Calculated properties

crystal, system, functional, remark, result
*SiHI3 → *SiHI2 + *I on CoSi2(111) (Si-terminated), -, rev-vdW-DF2, this method missed its lab check, transition-state energy relative to the adsorbed reactant 0.37 eV; TS energy vs. gas-phase reactant -0.29 eV
atomic Br adlayer on the Si/Ti-terminated C54-TiSi2(131) surface (a < b < c), A = 1.11 nm², rev-vdW-DF2, not checked against measurements, "ΔEf per adsorbate at 0.9 nm^-2 vs. Br2(g), mean -2.53 eV; ΔEf per adsorbate at 1.8 nm^-2 vs. Br2(g), mean -2.51 eV; ΔEf per adsorbate at 2.7 nm^-2 vs. Br2(g), mean -2.50 eV; ΔEf per adsorbate at 4.5 nm^-2 vs. Br2(g), mean -2.30 eV; ΔEf per adsorbate at 5.4 nm^-2 vs. Br2(g), mean -2.25 eV; ΔEf per adsorbate at 7.2 nm^-2 vs. Br2(g), mean -1.94 eV"
splitting of the silicon model compound SiH2(OH)-SiF3 at the Si-Si bond by the F⁻ anion in water, "3 additional explicit water molecules, 1 M etchant, associative mechanism", LC-ωPBE-D3(BJ)/SMD//B3LYP-D4, this method missed its lab check; the change with temperature is unreliable, decadic logarithm of the Eyring–Polanyi rate per bond in s⁻¹ at 80 °C with etchant at 1 mol dm⁻³ 5.8
gaseous TiCpH3, name: (cyclopentadienyl)trihydridotitanium, ωB97M-V//ωB97X-D3(BJ), -, proportion of C 2p character in the vertically ionised molecular orbital 76 %; proportion of Ti 3d character in the vertically ionised molecular orbital 21 %; r_rms of the orbital vacated on vertical ionisation 1.7 Å
amorphous SiO2 with 4.1 OH per 100 Å² of surface, "RuO4 adsorbed on a full inhibitor layer of pivalic acid (bound by tBuCOOH + OH* → C5H9O2* + H2O; 2.8 per nm²), less one molecule per cell,, supercell area of 1.45 nm²", optB88-vdW//r²SCAN+rVV10, not checked against measurements; one patch of a glass that a learned potential made; the slab has a lower form, "adsorption energy for molecular (undissociated) adsorption, negative if favorable -0.66 eV"
amorphous In-Zn oxide (In:Zn = 1:2), "O atom (bonded to 1 In and 3 Zn; 3.15 Å from the defect) at interstitial H (charge -1; as H on metal; nearest metals Zn at 1.6 Å, In at 1.9 Å, Zn at 2.7 Å, Zn at 2.8 Å and Zn at 2.8 Å)", HSE06 on r²SCAN geometries, such values missed their lab check; a learned potential made the glass; the structure isn't a minimum in HSE06; usually not the lowest form at this charge, C_Q(¹⁷O) 3.40 MHz
gas-phase SbFBr fragmenting into SbBr and atomic fluorine, -, ωB97M-V//ωB97X-D3(BJ), not checked against measurements, 0 K bond dissociation energy 4.31 eV
Mg-doped wurtzite ZnO with Mg on 25% of cation sites, "cell and ions relaxed to zero stress, single Zn36Mg12O48 SQS cell", r²SCAN+rVV10, -, cell volume normalized per cation site 23.42 Å3; c/a axial ratio 1.598; average internal structural parameter u 0.3821